DFT results

PBEsol + Boltzmann transport gives fcc Ir(111) under a thin melt-quenched Si3N4 layer (layer of 48 atoms per nm², mean of 2 samples, 102 Å² surface cell) (remark: the same calculation in r2SCAN missed its lab check; a learned potential made the layer) a diffusivity of surface scattering, 1 - p (0 if perfectly specular) of 0.813 and a (ρ − ρ_bulk)·d per surface of a thick film of 4.78 μΩ cm nm.
r²SCAN+rVV10 gives an unsupported (001) nanosheet comprising 6 cationic layers of orthorhombic Pca21-HfO2 ([001] polar axis, NH groups replacing oxygen one for one, 1 per 26 Å² on each face, face polarity from the unrelaxed cut) (remark: not checked against measurements; the film left that phase as it relaxed, and what it became depends on the search) an average bond length of 4-fold coordinated O at the positive polar surface of 2.22 angstrom and a mean Bader partial charge on oxygen atoms bridging 4 cations at the face toward which the polarization points of -1.36 e.
PBE0-D3(BJ)//ωB97X-D3(BJ) predicts that the gas-phase protolysis Rh(cod)Cp + N2H4 → Rh(NH2NH)(cod) + CpH (cod: 1,5-cyclooctadiene) (remark: the same calculation in ωB97M-V missed its lab check on transition metals' reaction enthalpies) has an enthalpy of reaction at 298 K of 128.0 kJ mol⁻¹.
HSE06 gives Mo_Al in AlSb a ZPL position for hole capture by a center of charge -1 of 1.10 eV, a relaxation energy for hole capture in charge state -1 of 0.16 eV, a mean phonon energy ħω for hole capture at q = -1 of 29 meV, a lower bound to the Huang-Rhys S factor for hole capture at a centre in charge state -1 of 5.5, a ΔE_b (classical, nonradiative hole capture, q = -1) of 1.42 eV and a free-to-bound emission peak (radiative hole capture, initial q = -1) of 0.94 eV.